DFT results

formula	space group	theory	result
CaAg2(CO3)2	P-3	r2SCAN+rVV10	electron density of states mass 0.66 m_e; effective density of conduction states at 300 K 1.4e+19 per cm³; distance to the next conduction band 2.18 eV; hole mass 3.1 m_e; hole density of states mass 11 m_e; effective density of valence states at 300 K 8.8e+20 per cm³
Ge3SeS2	P2_1/m, no. 11	r2SCAN+rVV10	electron density of states mass 0.41 m_e; effective density of conduction states at 300 K 6.6e+18 per cm³; distance to the next conduction band 0.29 eV; hole mass 0.75 m_e; hole density of states mass 1.0 m_e; effective density of valence states at 300 K 2.5e+19 per cm³
NaBaB5O9	P21/c	DFT-r2SCAN	electron density of states mass 0.73 m_e; effective density of conduction states at 300 K 1.6e+19 per cm³; distance to the next conduction band 0.45 eV; hole mass 33 m_e; hole density of states mass 21 m_e; effective density of valence states at 300 K 2.5e+21 per cm³
Ca3CoNb2O9	P2_1/c, no. 14	r2SCAN+U	electron density of states mass 4.7 m_e; effective density of conduction states at 300 K 2.6e+20 per cm³; distance to the next conduction band of its spin 0.02 eV; hole mass 8.8 m_e; hole density of states mass 6.1 m_e; effective density of valence states at 300 K 3.8e+20 per cm³
Ba2LaNpO6	P2_1/c, no. 14	DFT-r2SCAN	electron density of states mass 14 m_e; effective density of conduction states at 300 K 1.3e+21 per cm³; distance to the next conduction band of its spin 0.00 eV; hole mass 14 m_e; hole density of states mass 9.0 m_e; effective density of valence states at 300 K 6.8e+20 per cm³
Cs2HgB9Se9	P-1, no. 2	DFT-r2SCAN	electron density of states mass 0.74 m_e; effective density of conduction states at 300 K 1.6e+19 per cm³; distance to the next conduction band 0.21 eV; hole mass 3.1 m_e; hole density of states mass 5.0 m_e; effective density of valence states at 300 K 2.8e+20 per cm³
C15H10Br2N2O2	P-1, no. 2	r2SCAN+rVV10	electron density of states mass 11 m_e; effective density of conduction states at 300 K 9e+20 per cm³; distance to the next conduction band 0.00 eV; hole mass 9.6 m_e; hole density of states mass 7.6 m_e; effective density of valence states at 300 K 5.3e+20 per cm³
Mg2GeS4	I-42m	DFT-r2SCAN	electron density of states mass 0.82 m_e; effective density of conduction states at 300 K 1.9e+19 per cm³; distance to the next conduction band 1.15 eV; hole mass 2.5 m_e; hole density of states mass 6.1 m_e; effective density of valence states at 300 K 3.8e+20 per cm³